DFT-r2SCAN predicts that Pb3MgSeTe3 (Amm2) has a formation energy of -0.7 eV/atom.

SCAN+rVV10 predicts that NbMoSi4 (P4/mmm) has a formation energy of -0.4 eV/atom.

DFT-PBEsol predicts that C$_4$NbSiTi$_2$ (P3m1) has a formation energy of -0.1 eV/atom.

SevenNet-l3i5+D3(BJ) (machine-learned potential) gives F$_6$NO$_2$P (C2/m) (remark: doubtful: it relaxed to a cell whose proportions differ from the given one's by over 8%) a formation energy of -1.9 eV/atom.

DFT-HSE06 gives rubidium silver zinc oxide (RbAgZnO$_2$) (I4mm) a formation energy of -0.7 eV/atom.

DFT-PBEsol predicts that potassium silver aluminum fluoride (KAg$_2$AlF$_6$) (Fm-3m) has a formation energy of -2.2 eV/atom.

LAK gives tantalum titanium nitride (Ta$_2$TiN$_3$) (P-62c) a formation energy of -1.4 eV/atom.

DFT-HSE06 predicts that Sc5YN6 (P-3m1) (remark: doubtful: it includes the strain energy of another functional's geometry) has a formation energy of -2.1 eV/atom.

DFT (LDA) predicts that Cu$_4$GeS$_4$SiTe$_2$ (Cm) (remark: doubtful: it includes the strain energy of another functional's geometry) has a formation energy of -0.3 eV/atom.

DFT-HSE06 predicts that the Sc-Pd-Ag compound ScPdAg (Cmcm) has a formation energy of -0.7 eV/atom.

SOGGA11 gives chalcopyrite silver aluminium selenide (remark: doubtful: it includes the strain energy of another functional's geometry) a formation energy of -0.6 eV/atom.

SOGGA11 gives vanadium gold copper carbide (V$_4$AuCuC$_2$) (P-6m2) a formation energy of -0.5 eV/atom.

PET-OMAD-S (machine-learned potential) gives rhodium germanide (RhGe$_2$) (Fm-3m) a formation energy of -0.3 eV/atom.

WC gives Tl2SiCl6 (Fm-3m) a formation energy of -1.2 eV/atom.

DFT (LDA) predicts that the Ba-Pt-Ga compound BaPt$_4$Ga (F-43m) has a formation energy of -0.4 eV/atom.

DFT-PBEsol gives strontium lanthanum silver phosphide (SrLaAg$_2$P$_2$) (P-3m1) a formation energy of -0.8 eV/atom.

DFT-PBEsol predicts that copper cadmium aluminum telluride (CuCdAlTe$_3$) (Cm) has a formation energy of -0.3 eV/atom.

DFT (LDA) predicts that the Sc-Pt-Ga compound ScPt$_2$Ga$_4$ (R-3m) (remark: doubtful: it includes the strain energy of another functional's geometry) has a formation energy of -0.8 eV/atom.

DFT-PBEsol predicts that Ba$_2$CdMgSe$_6$Zn$_2$ (C2/m) has a formation energy of -1.2 eV/atom.

DFT-r2SCAN predicts that the Pt-Pd-Mg-Cd compound Pt$_4$Pd$_4$MgCd (C2/m) has a formation energy of -0.3 eV/atom.

SevenNet-0 (machine-learned potential) predicts that Y2ZrO5 (Cmcm) has a formation energy of -3.4 eV/atom.

SevenNet-0 (machine-learned potential) predicts that AcHKP (P4/nmm) has a formation energy of -0.7 eV/atom.

RPA@r2SCAN predicts that Mo$_2$S$_3$Se (P3m1) (remark: doubtful: it includes the strain energy of another functional's geometry) has a formation energy of -1.0 eV/atom.

TPSS gives CaMgGe (F-43m) a formation energy of -0.5 eV/atom.

RPA@PBEsol predicts that the Mn-Co compound Mn$_3$Co (Pm-3m) (remark: doubtful: it includes the strain energy of another functional's geometry) has a formation energy of 0.1 eV/atom.

rev-vdW-DF2 gives Ba$_3$SeTe$_2$ (Immm) a formation energy of -1.9 eV/atom.

PET-OMAD-S (machine-learned potential) gives the Ca-Sc compound CaSc$_3$ (P-6m2) a formation energy of 0.1 eV/atom.

DFT-PBEsol gives C$_2$N$_3$Nb$_3$Ta$_2$ (P-6m2) a formation energy of -0.9 eV/atom.

r2SCAN+D3(BJ) predicts that Ca$_2$Cl$_3$I (Cm) has a formation energy of -2.6 eV/atom.

r2SCAN+D3(BJ)-ATM predicts that ZnVGe (P4/nmm) has a formation energy of -0.2 eV/atom.

DFT-HSE06 gives Al$_4$AsIn$_2$Sb$_5$ (P3m1) a formation energy of -0.3 eV/atom.

MS1 gives Al$_2$O$_{11}$Si$_3$Sn (P1) (remark: doubtful: it includes the strain energy of another functional's geometry) a formation energy of -2.7 eV/atom.